Computed values

amorphous InGaZnO4 (cooled at 270 K/ps), O atom (bonded to 1 In and 3 Ga; to 1 In and 2 Ga without the defect; 2.65 Å from the defect) at an O vacancy (charge 0; the missing O was bonded to 1 Ga and 2 Zn; nearest metals Ga at 1.5 Å, Zn at 1.7 Å, Zn at 1.9 Å, Ga at 2.7 Å and Ga at 2.7 Å) | r2SCAN (remark: not checked against measurements; a learned potential made the glass; includes a lasting rearrangement of the glass; with the core hole its sign may differ) | initial-state ΔBE(O 1s) vs. the O mean in the defect-free film -0.38 eV | initial-state O 1s core-level binding energy shift relative to the same atom in the defect-free structure 0.03 eV
amorphous InZnO_x (In/Zn = 2/1), O atom (bonded to 2 In and 2 Zn; 2.77 Å from the defect) at interstitial H (charge -1; as H on metal; nearest metals Zn at 1.6 Å, In at 2.1 Å, In at 3.1 Å, In at 3.6 Å and Zn at 3.6 Å) | r2SCAN (remark: not checked against measurements; a learned potential made the glass; usually not the lowest form at this charge; without the cell's charged background, about 0.2 eV higher per unit of positive charge; with the core hole its sign may differ) | initial-state ΔBE(O 1s) vs. the O mean in the defect-free film -0.17 eV | initial-state O 1s core-level binding energy shift relative to the same atom in the defect-free structure -0.01 eV
a-In2O3, O atom (bonded to 4 In; 2.78 Å from the defect) at interstitial H (charge -1; as H on metal; nearest metals In at 1.8 Å, In at 2.2 Å, In at 2.8 Å, In at 3.4 Å and In at 3.5 Å) | r2SCAN (remark: not checked against measurements; a learned potential made the glass; usually not the lowest form at this charge; without the cell's charged background, about 0.2 eV higher per unit of positive charge; with the core hole its sign may differ) | initial-state ΔBE(O 1s) vs. the O mean in the defect-free film -0.15 eV | initial-state O 1s core-level binding energy shift relative to the same atom in the defect-free structure -0.01 eV
amorphous InZnO_x (In/Zn = 1/5), O atom (bonded to 4 Zn; 3.74 Å from the defect) at interstitial H (charge -1; as a hydroxyl; nearest metals Zn at 2.3 Å, Zn at 2.3 Å, In at 2.5 Å, Zn at 2.6 Å and Zn at 2.6 Å) | r2SCAN (remark: not checked against measurements; a learned potential made the glass; it may ionize in a larger cell; metals trap two of the electrons, and in HSE06 such forms are almost never as stable as charge +1; includes a lasting rearrangement of the glass; without the cell's charged background, about 0.2 eV higher per unit of positive charge; with the core hole its sign may differ) | initial-state ΔBE(O 1s) vs. the O mean in the defect-free film -0.01 eV | initial-state O 1s core-level binding energy shift relative to the same atom in the defect-free structure -0.02 eV
amorphous oxide with a metal composition of In:Ga:Zn = 2:1:2, O atom (neighbours Ga at 1.85 Å (which has 4 O), Zn at 1.92 Å (4 O), Zn at 2.15 Å (4 O), Zn at 2.19 Å (4 O); 3.6 Å from the defect) at an O vacancy holding one H (charge -1; as H on metal; the missing O was bonded to 1 In, 1 Ga and 1 Zn; nearest metals Ga at 1.8 Å, Zn at 2.0 Å, In at 2.5 Å, Zn at 3.0 Å and Zn at 3.3 Å) | r2SCAN (remark: not checked against measurements; a learned potential made the glass; it may ionize in a larger cell; metals trap two of the electrons, and in HSE06 such forms are almost never as stable as charge +1; includes a lasting rearrangement of the glass; without the cell's charged background, about 0.2 eV higher per unit of positive charge; with the core hole its sign may differ) | initial-state ΔBE(O 1s) vs. the O mean in the defect-free film 0.57 eV | initial-state O 1s core-level binding energy shift relative to the same atom in the defect-free structure 0.72 eV
amorphous In-Zn oxide (In:Zn = 1:3), O atom (bonded to 1 In and 3 Zn; 2.71 Å from the defect) at interstitial H (charge -1; as H on metal; nearest metals Zn at 1.6 Å, Zn at 1.7 Å, In at 2.7 Å, Zn at 2.7 Å and In at 2.8 Å) | r2SCAN (remark: not checked against measurements; a learned potential made the glass; usually not the lowest form at this charge; without the cell's charged background, about 0.2 eV higher per unit of positive charge; with the core hole its sign may differ) | initial-state ΔBE(O 1s) vs. the O mean in the defect-free film 0.14 eV | initial-state O 1s core-level binding energy shift relative to the same atom in the defect-free structure -0.04 eV
amorphous Ga-Zn oxide (Ga:Zn = 1:1), O atom (bonded to 1 Ga and 3 Zn; 3.68 Å from the defect) at an O vacancy holding one H (charge -1; as H on metal; the missing O was bonded to 1 Ga and 3 Zn; nearest metals Ga at 1.5 Å, Zn at 1.7 Å, Zn at 1.8 Å, Zn at 2.0 Å and Ga at 3.3 Å) | r2SCAN (remark: not checked against measurements; a learned potential made the glass; metals trap two of the electrons, and in HSE06 such forms are almost never as stable as charge +1; without the cell's charged background, about 0.2 eV higher per unit of positive charge; with the core hole its sign may differ) | initial-state ΔBE(O 1s) vs. the O mean in the defect-free film 0.30 eV | initial-state O 1s core-level binding energy shift relative to the same atom in the defect-free structure -0.01 eV
amorphous In-Ga-Zn oxide (In:Ga:Zn = 2:1:3), O vacancy holding one H (charge -1; with two electrons trapped on metals) | r2SCAN (remark: not checked against measurements; a learned potential made the glass; without the cell's charged background, about 0.2 eV higher per unit of positive charge; with the core hole its sign may differ; some sites may ionize in a larger cell; some sites include a lasting rearrangement of the glass; most sites are probably less stable than at charge +1) | mean of 6 per-site averages of the initial-state O 1s XPS binding energy shift for oxygen within 4 Å of the defect, with respect to the same atoms in its absence -0.06 eV | initial-state ΔE_B(O 1s) (mean for the defect's O neighbors within 4 Å, referenced to the same atoms in the defect-free cell, lowest of 6 sites) -0.15 eV | maximum over 6 defect sites of the mean initial-state O 1s core-level binding-energy shift of O atoms within 4 Å of the defect, relative to the same atoms without the defect 0.11 eV
amorphous oxide with a metal composition of In:Ga:Zn = 2:1:1, O atom (bonded to 3 In and 1 Zn; 3.09 Å from the defect) at interstitial H (charge -1; as H on metal; nearest metals In at 1.7 Å, Zn at 2.3 Å, Ga at 3.0 Å, In at 3.4 Å and In at 3.4 Å) | r2SCAN (remark: not checked against measurements; a learned potential made the glass; usually not the lowest form at this charge; without the cell's charged background, about 0.2 eV higher per unit of positive charge; with the core hole its sign may differ) | initial-state ΔBE(O 1s) vs. the O mean in the defect-free film -0.10 eV | initial-state O 1s core-level binding energy shift relative to the same atom in the defect-free structure -0.37 eV
amorphous In-Ga-Zn oxide (In:Ga:Zn = 2:2:1), interstitial H (charge -1; with two electrons trapped on metals) | r2SCAN (remark: not checked against measurements; a learned potential made the glass; without the cell's charged background, about 0.2 eV higher per unit of positive charge; with the core hole its sign may differ; some sites may ionize in a larger cell; some sites aren't minima in HSE06; some sites include a lasting rearrangement of the glass; most sites are probably less stable than at charge +1) | initial-state ΔE_B(O 1s) (mean for non-hydroxyl O within 4 Å of the defect, referenced to the same atoms in the defect-free cell, averaged over 32 sites) -0.05 eV | initial-state ΔE_B(O 1s) (mean for non-hydroxyl O within 4 Å of the defect, referenced to the same atoms in the defect-free cell, lowest of 32 sites) -0.30 eV | initial-state O 1s core-electron binding energy shift (ΔCEBE) from the same atoms in the defect-free host, averaged over non-hydroxyl O within 4 Å of the defect, maximum of 32 sites sampled 0.17 eV